DFT results

[DFT-PBEsol] monoclinic zinc tantalate (space group C2/m): a-axis length = 9.824 angstrom, b = 3.778 angstrom, c = 6.500 angstrom, crystal density = 7.917 g cm⁻³, mean nearest-neighbour (NN) spacing = 1.879 angstrom, lattice angle β of the conventional cell = 114.5 °
[DFT-PBEsol] orthorhombic CuAlNBr (space group I212121), (001) in-plane biaxial strain of +1.6%: a-axis length = 4.914 angstrom, b = 4.972 angstrom, c = 10.79 angstrom, crystal density = 4.646 g cm⁻³, mean nearest-neighbour (NN) spacing = 2.029 angstrom, minimum distance from N to its nearest neighbors = 1.840 angstrom
[rVV10] WMoTe4 (space group Pmmn), +0.75% uniaxial strain along [001]: a-axis length = 3.593 angstrom, b = 14.21 angstrom, c = 6.281 angstrom, crystal density = 8.182 g cm⁻³, mean nearest-neighbour (NN) spacing = 2.767 angstrom, minimum distance from Mo to its nearest neighbors = 2.765 angstrom
[DFT-PBEsol] orthorhombic LiSbS2 (space group Pmmm), pressure: 8 GPa: a-axis length = 3.257 angstrom, b = 3.434 angstrom, c = 6.837 angstrom, crystal density = 4.187 g cm⁻³, mean nearest-neighbour (NN) spacing = 2.333 angstrom, minimum distance from Li to its nearest neighbors = 2.274 angstrom
[DFT-r2SCAN] trigonal TaNbN2 (space group P3m1), pressure: 5 GPa: a-axis length = 3.128 angstrom, c = 18.13 angstrom, crystal density = 9.791 g cm⁻³, mean nearest-neighbour (NN) spacing = 1.962 angstrom, minimum distance from N to its nearest neighbors = 1.949 angstrom, longest N bond length in the first coordination shell = 2.103 angstrom
[PBE+D3(BJ)] rhombohedral Sb2Se2Te (space group R-3m), (0001) in-plane biaxial strain of -1%: a-axis length = 4.068 angstrom, c = 28.89 angstrom, crystal density = 6.365 g cm⁻³, mean nearest-neighbour (NN) spacing = 2.871 angstrom, minimum distance from Se to its nearest neighbors = 2.808 angstrom, longest Se bond length in the first coordination shell = 2.808 angstrom; vs measured: unstrained Sb2Se2Te (tetradymite type, R-3m): a = 4.105 Å
[DFT-r2SCAN] monoclinic Al4SiO8 (space group C2/m), pressure: 1.5 GPa: a-axis length = 11.72 angstrom, b = 2.850 angstrom, c = 9.017 angstrom, crystal density = 3.578 g cm⁻³, mean nearest-neighbour (NN) spacing = 1.759 angstrom, d_avg (Al site to first-shell neighbours) = 1.846 angstrom; vs measured: Al4SiO8 (mullite, Pbam) at ambient pressure: density = 3.096 g/cm³ (single crystal, 298 K)
[DFT-r2SCAN] orthorhombic Nb2Ti6Si7Ge (space group Pmmm): a-axis length = 3.604 angstrom, b = 4.412 angstrom, c = 15.11 angstrom, crystal density = 5.131 g cm⁻³, mean nearest-neighbour (NN) spacing = 2.596 angstrom, minimum distance from Ti to its nearest neighbors = 2.551 angstrom
[DFT-r2SCAN] trigonal ZrTiVN3 (space group P3m1), [1-100] axis strained uniaxially by +0.8%: a-axis length = 3.085 angstrom, c = 7.400 angstrom, crystal density = 6.348 g cm⁻³, mean nearest-neighbour (NN) spacing = 2.136 angstrom, minimum distance from N to its nearest neighbors = 2.105 angstrom, longest N bond length in the first coordination shell = 2.257 angstrom
[DFT-PBE] monoclinic InGaO3 (space group C2/m): a-axis length = 11.37 angstrom, b = 3.197 angstrom, c = 6.873 angstrom, crystal density = 6.398 g cm⁻³, mean nearest-neighbour (NN) spacing = 1.994 angstrom, lattice angle β of the conventional cell = 104.8 °
[DFT-PBEsol] trigonal InAlN2 (space group P3m1), [1-100] axis strained uniaxially by +1.5%: a-axis length = 3.337 angstrom, c = 5.426 angstrom, crystal density = 5.443 g cm⁻³, mean nearest-neighbour (NN) spacing = 1.954 angstrom, minimum distance from Al to its nearest neighbors = 1.869 angstrom, longest Al bond length in the first coordination shell = 2.002 angstrom
[DFT-PBEsol] Al6PAs2Sb3 (space group P3m1): a-axis length = 4.163 angstrom, c = 20.45 angstrom, crystal density = 3.831 g cm⁻³, mean nearest-neighbour (NN) spacing = 2.512 angstrom, minimum distance from As to its nearest neighbors = 2.462 angstrom, longest As bond length in the first coordination shell = 2.519 angstrom